{"compound": "Au2Pd6Y", "space_group": "P4_2/mnm", "method": "r2SCAN", "product of resistivity and electron mean free path along the least favourable axis [×10⁻¹⁶ Ω m²]": 22.7}
{"compound": "AuGeP", "space_group": "C2", "method": "r2SCAN", "ΔE(VB1–VB2) [eV]": 0.44}
{"compound": "Bi2CaLi4", "space_group": "R-3m", "method": "r²SCAN + spin-orbit coupling", "spin splitting ΔEVB [meV]": 0.00, "VB spin-splitting coefficient α [eV Å]": 0.00, "spin splitting ΔCB [meV]": 0.00, "spin-splitting coefficient α for conduction electrons [eV Å]": 0.00}
{"compound": "RbPO2F2", "space_group": "Pnma", "method": "HSE06", "calculated band-gap energy [eV]": 7.30}
{"compound": "BiCa2Rb2P", "space_group": "P4mm", "method": "r2SCAN", "r2SCAN band gap without spin-orbit coupling [eV]": 1.60}
{"compound": "Au8Sn", "space_group": "Immm", "method": "r2SCAN", "distance between nearest gold atoms [Å]": 2.90, "nearest-neighbour Au–Sn distance [Å]": 2.94}
{"compound": "AlCr6V5", "space_group": "Immm", "method": "r2SCAN", "magnetization M [μB per atom]": 0.58}
{"compound": "TlV2P4O14", "space_group": "P-1", "method": "r²SCAN+U", "nearest-neighbour P–O distance [Å]": 1.49, "nearest-neighbour V–O distance [Å]": 1.88, "nearest-neighbour Tl–O distance [Å]": 2.64}
{"compound": "BaPd2SnS4", "space_group": "I-42m", "method": "r2SCAN", "enthalpy of formation [eV atom⁻¹]": -0.90}
{"compound": "Ru5MnSi4", "space_group": "P4/mmm", "method": "r2SCAN", "Mn-3d N(EF) per eV per Mn atom": 0.43, "Ru-4d N(EF) per eV per Ru atom": 0.32, "Si-3p N(EF) per eV per Si atom": 0.079}
{"compound": "Au2Pd4La3", "space_group": "C2/m", "method": "r2SCAN", "ħω_p (intraband, unscreened) [eV]": 3.47, "minimum Drude plasma frequency over polarization directions [eV]": 2.91, "ħω of the lowest plasmon [eV]": 10.30, "solar absorptance of an opaque sample [%]": 48, "luminous transmittance of a 10 nm thick film [%]": 29, "energy width ΔE of the hyperbolic window [eV]": 0.00}
{"compound": "Fe5ZrB2", "space_group": "Immm", "method": "r2SCAN", "ωp [eV]": 3.45, "rms band velocity at the Fermi level [×10⁵ m/s]": 4.09, "ρ0λ product [×10⁻¹⁶ Ω m²]": 18.1, "smallest principal plasma frequency [eV]": 3.22, "ωp,max [eV]": 3.76, "figure of merit ρλ along the optimal transport axis [×10⁻¹⁶ Ω m²]": 16.0}
{"compound": "stibivanite-2O (VSb2O5)", "method": "r²SCAN+U", "average QTAIM charge of V [e]": 2.08, "average QTAIM charge of Sb [e]": 1.97, "average QTAIM charge of O [e]": -1.21}
{"compound": "CaMg2MnH8", "space_group": "P-3m1", "method": "HSE06", "largest sphere-integrated Mn moment magnitude [Bohr magnetons]": 0.75}
{"compound": "Sn3PdRh2Sc3", "space_group": "P-62m", "method": "r2SCAN", "average volume per atom [Å³/atom]": 18.8}
{"compound": "InCe2Na3S6", "space_group": "C2/m", "method": "r²SCAN shifted to the HSE06 gap", "calculated E_onset − Eg [eV]": 0.11, "direct absorption onset at α = 10 μm⁻¹ [eV]": 4.88, "α_dir(589 nm) [per μm]": 0.00, "ideal solar cell efficiency for a 0.5 μm thick absorber with direct absorption only [%]": 5.9}
{"compound": "Y6Sr2BaO12", "space_group": "P-6", "method": "r²SCAN shifted to the HSE06 gap", "direct absorption onset at α = 1 μm⁻¹ [eV]": 5.10, "calculated E_onset − Eg [eV]": 0.67, "direct absorption onset at α = 10 μm⁻¹ [eV]": 6.24, "α_dir(589 nm) [per μm]": 0.00, "ideal solar cell efficiency for a 0.5 μm thick absorber with direct absorption only [%]": 0.0}
{"compound": "MoLaO4Cl", "space_group": "P2_1/c", "method": "r²SCAN shifted to the HSE06 gap", "n(0)": 2.09, "optical permittivity ε_opt": 4.35, "optical constant n at 589 nm": 2.14, "birefringence in the long-wavelength limit": 0.036, "Δn at 589 nm": 0.039, "Vd": 27}
{"compound": "KPdF5", "space_group": "C2/c", "method": "r2SCAN", "E above hull [meV per atom]": 34, "cohesive energy [eV atom⁻¹]": 3.32, "theoretical density [g/cc]": 3.23}
{"compound": "MoW7", "space_group": "Im-3m", "method": "r2SCAN", "optical reflectivity R at 450 nm [%]": 52, "optical reflectivity R at 550 nm [%]": 56, "optical reflectivity R at 633 nm [%]": 55, "optical reflectivity R at 650 nm [%]": 55}
{"compound": "MnPdAuZn", "space_group": "I-4m2", "method": "r2SCAN", "enthalpy of formation [eV atom⁻¹]": -0.41}
{"compound": "PtNi5Mn2", "space_group": "Pbam", "method": "r2SCAN", "nearest-neighbour Mn–Ni distance [Å]": 2.49, "distance between nearest nickel atoms [Å]": 2.52, "nearest-neighbour Ni–Pt distance [Å]": 2.56}
{"compound": "Fe2MgBa2B2P4O18", "space_group": "P1", "method": "r²SCAN+U", "electron effective mass mn* (density of states) [m0]": 4.2, "electron effective density of states (Nc) at 300 K [per cm³]": 2.2e+20, "energy separation to the next conduction band of the same spin [eV]": 0.11, "separation between the spin-up and spin-down conduction band minima [eV]": 0.30, "valence-band density-of-states effective mass [m0]": 13, "Nv at 300 K [per cm³]": 1.2e+21}
{"compound": "Pd4La2CaSb3", "space_group": "P-4m2", "method": "r2SCAN", "DOS(EF) (with SOC) [per eV per atom]": 0.33}